{"compound": "Pd₂Ag", "space_group": "C2/m", "method": "r²SCAN", "average Bader charge of Pd [e]": -0.07, "average Bader charge of Ag [e]": 0.14}
{"compound": "FePd₅Ag₂", "space_group": "I4/mmm", "method": "r²SCAN", "average Bader charge of Fe [e]": 0.87, "average Bader charge of Pd [e]": -0.21, "average Bader charge of Ag [e]": 0.10}
{"compound": "NaSrTbCl₆", "space_group": "P3̄1c", "method": "r2SCAN+rVV10", "average Bader charge of Na [e]": 0.88, "average Bader charge of Sr [e]": 1.66, "average Bader charge of Tb [e]": 2.14, "average Bader charge of Cl [e]": -0.78}
{"compound": "MgCu₂Al₅", "space_group": "Immm", "method": "r²SCAN", "average Bader charge of Mg [e]": 1.57, "average Bader charge of Cu [e]": -2.18, "average Bader charge of Al [e]": 0.56}
{"compound": "Ni2AgZn3", "space_group": "P4/mmm", "method": "r²SCAN", "average Bader charge of Ni [e]": -0.25, "average Bader charge of Ag [e]": -0.20, "average Bader charge of Zn [e]": 0.24}
{"compound": "HfZrGe", "space_group": "P-62m", "method": "r²SCAN", "average Bader charge of Hf [e]": 0.86, "average Bader charge of Zr [e]": 1.10, "average Bader charge of Ge [e]": -1.96}
{"compound": "CsB₃O₃F₂(OH)₂", "space_group": "P2₁/c", "method": "r²SCAN", "average Bader charge of Cs [e]": 0.94, "average Bader charge of H [e]": 0.64, "average Bader charge of B [e]": 2.44, "average Bader charge of O [e]": -1.56, "average Bader charge of F [e]": -0.87}
{"compound": "MnVAsO₆", "space_group": "P3̄1c", "method": "r2SCAN+U", "average Bader charge of Mn [e]": 1.67, "average Bader charge of V [e]": 2.38, "average Bader charge of As [e]": 2.90, "average Bader charge of O [e]": -1.16}
{"compound": "SrCa2Cu2", "space_group": "P4/mbm", "method": "r²SCAN", "average Bader charge of Sr [e]": 0.67, "average Bader charge of Ca [e]": 1.23, "average Bader charge of Cu [e]": -1.57}
{"compound": "Rb", "space_group": "I4/mmm", "method": "r²SCAN", "average Bader charge of Rb [e]": 0.00}
{"compound": "LaRhPdP₂", "space_group": "P4/nmm", "method": "r²SCAN", "average Bader charge of La [e]": 1.63, "average Bader charge of Rh [e]": -0.39, "average Bader charge of Pd [e]": -0.26, "average Bader charge of P [e]": -0.49}
{"compound": "Sc2Ir3Al9", "space_group": "C2/c", "method": "r²SCAN", "average Bader charge of Sc [e]": 1.50, "average Bader charge of Ir [e]": -5.30, "average Bader charge of Al [e]": 1.43}
{"compound": "UCl₃·7H₂O", "space_group": "P1̄", "method": "r2SCAN+rVV10", "average Bader charge of U [e]": 2.33, "average Bader charge of O [e]": -1.25, "average Bader charge of H [e]": 0.62, "average Bader charge of Cl [e]": -0.75}
{"compound": "HfCoZnAl", "space_group": "F4̄3m", "method": "r²SCAN", "average Bader charge of Hf [e]": 1.34, "average Bader charge of Co [e]": -1.58, "average Bader charge of Zn [e]": -0.87, "average Bader charge of Al [e]": 1.11}
{"compound": "Cu₂CoSiS₄", "space_group": "I4̄2m", "method": "r²SCAN", "average Bader charge of Cu [e]": 0.55, "average Bader charge of Co [e]": 0.92, "average Bader charge of Si [e]": 2.60, "average Bader charge of S [e]": -1.15}
{"compound": "Pt2GaSn", "space_group": "P21/m", "method": "r²SCAN", "average Bader charge of Pt [e]": -0.87, "average Bader charge of Ga [e]": 0.78, "average Bader charge of Sn [e]": 0.95}